compound, symmetry, method, remark, ΔE_f [eV per atom], measured
rhombohedral HfVGe2, R-3m, PET-OMat-S (machine-learned potential), -, -0.24, -
rhombohedral Ti4VCN4, R3m, optB88-vdW, doubtful: it includes the strain energy of another functional's geometry, -1.66, -
tetragonal scandium niobate, P-4m2, WC, doubtful: it includes the strain energy of another functional's geometry, -3.05, -
hexagonal Ti4ZnGaC2, P-6m2, PBEsol, -, -0.70, -
Cs2HgSe2, Pbam, PET-MAD-S 1.6+D3(BJ) (machine-learned potential), -, -1.06, -
CdSnTe2, P4mm, LDA, -, -0.01, -
orthorhombic TiTa3C4, Pmmm, PET-OMat-S (machine-learned potential), -, -0.74, -
rhombohedral CuAgBrI, R3m, PBE, -, -0.34, -
Sr2IrO2S2, I4/mmm, MACE-MPA-0 (machine-learned potential), -, -1.56, -
hexagonal boron arsenide, P63/mmc, revPBE, doubtful: it includes the strain energy of another functional's geometry, 0.97, -
cubic HfZn3, Pm-3m, PET-OMAD-S (machine-learned potential), -, -0.19, -
hexagonal Fe2Ge, -, AM05, doubtful: it includes the strain energy of another functional's geometry, -0.12, -
hexagonal WTaS4, P-6m2, PBE, doubtful: it includes the strain energy of another functional's geometry, -0.97, -
Mg3CdGe4O8, Pm, PBE, -, -1.59, -
ScGaAl2N4, P4mm, PBEsol, doubtful: it includes the strain energy of another functional's geometry, -1.15, -
orthorhombic Eu2Ir3Al9, Cmcm, PBE+U, -, -0.71, -
monoclinic IrCu3, C2/m, PBEsol, -, 0.10, -
hexagonal Ag3Sb, P-6m2, PBEsol, -, 0.14, Ag3Sb (phase not stated): formation enthalpy -23 kJ/mol (298 K)
rhombohedral In4AuSb5, R3m, PBE, -, -0.05, -
hexagonal Ge3Si, P-6m2, PBE, -, 0.03, -
tetragonal YLuAl2O6, I-42m, PBEsol, -, -3.38, -
hexagonal TaNb3N4, P-6m2, PBE, -, -1.13, -
AuAg9In2, Cmmm, PET-OMAD-S (machine-learned potential), -, -0.05, -
hexagonal ScB3N4, P-6m2, MACE-MPA-0 (machine-learned potential), doubtful: it includes the strain energy of another functional's geometry, 0.09, -
Sr2RuSnO6, P4/mmm, r2SCAN, doubtful: it includes the strain energy of another functional's geometry, -2.26, -
CdZnSSe, P3m1, LDA, -, -0.63, -
hexagonal Fe2AsBr, P-6m2, PBEsol, -, 0.07, -
orthorhombic TiAlNb5Ru7, Amm2, PBE, -, -0.39, -
V2TaMoS8, P-6m2, PBEsol, doubtful: it includes the strain energy of another functional's geometry, -1.04, -
trigonal HfZrTiS6, P3m1, PBE, doubtful: it includes the strain energy of another functional's geometry, -1.20, -
monoclinic MgCu6O7, C2/m, LDA, doubtful, -1.05, -
rhombohedral yttrium orthoaluminate, R-3c, PBE, -, -3.31, "YAlO3 (perovskite, Pnma): formation enthalpy -1813.4 kJ/mol (298 K)"